{"formula": "an intermediate of the gas-phase ligand exchange Ru(Me-amd)2(CO)2 + AlCl3 → Ru(Me-amd)Cl(CO)2 + Al(Me-amd)Cl2", "case": "singlet, with both the old and the new bonds; Me-amd: N,N'-dimethylacetamidinate", "xc": "ωB97M-V//ωB97X-D3(BJ)", "remark": "not checked against measurements", "relative enthalpy at 298 K (vs. separated reactants) [kJ/mol]": -194.9}
{"formula": "reactant complex of the gas-phase protolysis Pt(CH3)2(cod) + HBr → Pt(CH3)(cod)Br + CH4", "case": "singlet; cod: 1,5-cyclooctadiene", "xc": "PW6B95-D3(BJ)//ωB97X-D3(BJ)", "remark": "not checked against measurements", "relative enthalpy at 298 K (vs. separated reactants) [kJ/mol]": -29.9}
{"formula": "reactant complex of the gas-phase oxidative addition Rh(C2H4)(acac) + CH3OH → RhH(C2H4)(CH3O)(acac)", "case": "singlet; acac: acetylacetonate", "xc": "PBE0-D3(BJ)//ωB97X-D3(BJ)", "remark": "not checked against measurements", "relative enthalpy at 298 K (vs. separated reactants) [kJ/mol]": -96.3}
{"formula": "pre-reaction complex of the gas-phase oxidative addition NiCl2 + SiH2Cl2 → NiH(SiHCl2)Cl2", "case": "triplet state", "xc": "PBE0-D3(BJ)//ωB97X-D3(BJ)", "remark": "not checked against measurements", "relative enthalpy at 298 K (vs. separated reactants) [kJ/mol]": -42.0}
{"formula": "intermediate in the gas-phase exchange of ligands between RuHCl(CO)3 and BH3 to give RuH2(CO)3 and BH2Cl", "case": "S = 0, new bonds formed and old bonds not yet broken", "xc": "PBE0-D3(BJ)//ωB97X-D3(BJ)", "remark": "not checked against measurements", "relative enthalpy at 298 K (vs. separated reactants) [kJ/mol]": -160.4}
{"formula": "reactant complex of the gas-phase protolysis Pt(CH3)(cod)F + HF → Pt(cod)F2 + CH4", "case": "singlet; cod: 1,5-cyclooctadiene", "xc": "PBE0-D3(BJ)//ωB97X-D3(BJ)", "remark": "not checked against measurements", "relative enthalpy at 298 K (vs. separated reactants) [kJ/mol]": -62.6}
{"formula": "pre-reactive complex for the protonolysis reaction Ta(OH)F4 + H2O → Ta(OH)2F3 + HF in the gas phase", "case": "singlet state", "xc": "ωB97M-V//ωB97X-D3(BJ)", "remark": "not checked against measurements", "relative enthalpy at 298 K (vs. separated reactants) [kJ/mol]": -86.1}
{"formula": "the reactant complex of the gas-phase abstraction Cu(Me-amd) + O → Cu(CH3NC(CH3)NCH2) + OH", "case": "triplet; Me-amd: N,N'-dimethylacetamidinate", "xc": "r2SCAN-D4//ωB97X-D3(BJ)", "remark": "not checked against measurements", "relative enthalpy at 298 K (vs. separated reactants) [kJ/mol]": -326.5}
{"formula": "reactant complex of the gas-phase protolysis Ta((CH3)3CN)(N(CH3)2)3 + (CH3)3CNH2 → Ta((CH3)3CNH)((CH3)3CN)(N(CH3)2)2 + HN(CH3)2", "case": "singlet state", "xc": "PBE0-D3(BJ)//ωB97X-D3(BJ)", "remark": "not checked against measurements", "relative enthalpy at 298 K (vs. separated reactants) [kJ/mol]": -36.2}
{"formula": "product complex of the vapor-phase ligand redistribution GeCl2(CH3)2 + Al(CH3)3 → GeCl(CH3)3 + Al(CH3)2Cl", "case": "singlet state", "xc": "PBE0-D3(BJ)//ωB97X-D3(BJ)", "remark": "not checked against measurements", "relative enthalpy at 298 K (vs. separated reactants) [kJ/mol]": -141.4}
{"formula": "the product complex of the gas-phase ligand exchange RuCl4 + AlH(CH3)2 → RuHCl3 + Al(CH3)2Cl", "case": "singlet", "xc": "r2SCAN-D4//ωB97X-D3(BJ)", "remark": "not checked against measurements; a ground state's spin is unsure; spin-contaminated", "relative enthalpy at 298 K (vs. separated reactants) [kJ/mol]": -252.2}
{"formula": "reactant complex (RC) for the insertion reaction InF3 + SiF2 → In(SiF3)F2 in the gas phase", "case": "singlet state", "xc": "r2SCAN-D4//ωB97X-D3(BJ)", "remark": "not checked against measurements", "relative enthalpy at 298 K (vs. separated reactants) [kJ/mol]": -121.0}